- (001) ZrMnIr surface in Imma: r²SCAN H$_{2}$O adsorption energy using the regularized-restored SCAN (r²SCAN) functional -1.17 eV, NH$_{3}$ adsorption energy using the regularized-restored SCAN (r²SCAN) functional -1.24 eV, r2SCAN adsorption energy difference (H$_{2}$O minus NH$_{3}$) 0.066 eV
- Li2AgAl in F-43m, (111) surface: r²SCAN H$_{2}$O adsorption energy using the regularized-restored SCAN (r²SCAN) functional -0.62 eV, NH$_{3}$ adsorption energy using the regularized-restored SCAN (r²SCAN) functional -0.62 eV, r2SCAN adsorption energy difference (H$_{2}$O minus NH$_{3}$) -0.002 eV
- (010) FeCo$_{2}$Sn$_{2}$ surface in Pmma: r²SCAN H$_{2}$O adsorption energy using the regularized-restored SCAN (r²SCAN) functional -0.52 eV, NH$_{3}$ adsorption energy using the regularized-restored SCAN (r²SCAN) functional -0.92 eV, r2SCAN adsorption energy difference (H$_{2}$O minus NH$_{3}$) 0.397 eV
- Ca2TiRuO6 in P21/c, (001) surface, slab: large: r²SCAN H$_{2}$O adsorption energy using the regularized-restored SCAN (r²SCAN) functional -1.08 eV, NH$_{3}$ adsorption energy using the regularized-restored SCAN (r²SCAN) functional -1.61 eV, r2SCAN adsorption energy difference (H$_{2}$O minus NH$_{3}$) 0.529 eV
- Ta2W3Mo2 in R-3m: r²SCAN H$_{2}$O adsorption energy using the regularized-restored SCAN (r²SCAN) functional -0.89 eV, NH$_{3}$ adsorption energy using the regularized-restored SCAN (r²SCAN) functional -1.26 eV, r2SCAN adsorption energy difference (H$_{2}$O minus NH$_{3}$) 0.371 eV
- (110) Hf$_{4}$Ru$_{5}$In surface in P4/mmm, slab: large: r²SCAN H$_{2}$O adsorption energy using the regularized-restored SCAN (r²SCAN) functional -0.85 eV, NH$_{3}$ adsorption energy using the regularized-restored SCAN (r²SCAN) functional -1.11 eV, r2SCAN adsorption energy difference (H$_{2}$O minus NH$_{3}$) 0.262 eV
- (111) Co$_{21}$Sn$_{2}$B$_{6}$ surface in Fm$\bar{3}$m: r²SCAN H$_{2}$O adsorption energy using the regularized-restored SCAN (r²SCAN) functional -0.68 eV
- (11$\bar{2}$0) Co$_{4}$Ga$_{3}$Sn surface in R$\bar{3}$m: r²SCAN H$_{2}$O adsorption energy using the regularized-restored SCAN (r²SCAN) functional -0.40 eV, NH$_{3}$ adsorption energy using the regularized-restored SCAN (r²SCAN) functional -0.75 eV, r2SCAN adsorption energy difference (H$_{2}$O minus NH$_{3}$) 0.354 eV
- (001) LaNi$_{3}$PdGa surface in P2/m: r²SCAN H$_{2}$O adsorption energy using the regularized-restored SCAN (r²SCAN) functional -0.76 eV
- Ru$_{5}$Ir$_{7}$ in Cm: r²SCAN H$_{2}$O adsorption energy using the regularized-restored SCAN (r²SCAN) functional -0.69 eV, NH$_{3}$ adsorption energy using the regularized-restored SCAN (r²SCAN) functional -1.23 eV, r2SCAN adsorption energy difference (H$_{2}$O minus NH$_{3}$) 0.541 eV
- breithauptite (NiSb) in P63/mmc: r²SCAN H$_{2}$O adsorption energy using the regularized-restored SCAN (r²SCAN) functional -0.30 eV, NH$_{3}$ adsorption energy using the regularized-restored SCAN (r²SCAN) functional -0.74 eV, r2SCAN adsorption energy difference (H$_{2}$O minus NH$_{3}$) 0.442 eV
- (111) MnFeCo$_{14}$ surface in Cmmm: r²SCAN H$_{2}$O adsorption energy using the regularized-restored SCAN (r²SCAN) functional -0.65 eV, NH$_{3}$ adsorption energy using the regularized-restored SCAN (r²SCAN) functional -1.00 eV, r2SCAN adsorption energy difference (H$_{2}$O minus NH$_{3}$) 0.358 eV
- (001) TaCo$_{4}$Ni$_{15}$ surface in P4/mmm: r²SCAN H$_{2}$O adsorption energy using the regularized-restored SCAN (r²SCAN) functional -0.53 eV
- (001) La$_{4}$Ni$_{3}$Zn surface in Pmm2: r²SCAN H$_{2}$O adsorption energy using the regularized-restored SCAN (r²SCAN) functional -0.75 eV, NH$_{3}$ adsorption energy using the regularized-restored SCAN (r²SCAN) functional -0.67 eV, r2SCAN adsorption energy difference (H$_{2}$O minus NH$_{3}$) -0.080 eV
- (121) Nd$_{3}$Ag$_{4}$Sn$_{4}$ surface in Immm: r²SCAN H$_{2}$O adsorption energy using the regularized-restored SCAN (r²SCAN) functional -0.94 eV, NH$_{3}$ adsorption energy using the regularized-restored SCAN (r²SCAN) functional -1.10 eV, r2SCAN adsorption energy difference (H$_{2}$O minus NH$_{3}$) 0.164 eV
- (111) L12 TaIr$_{3}$ surface in Pm$\bar{3}$m: r²SCAN H$_{2}$O adsorption energy using the regularized-restored SCAN (r²SCAN) functional -0.96 eV, NH$_{3}$ adsorption energy using the regularized-restored SCAN (r²SCAN) functional -1.35 eV, r2SCAN adsorption energy difference (H$_{2}$O minus NH$_{3}$) 0.387 eV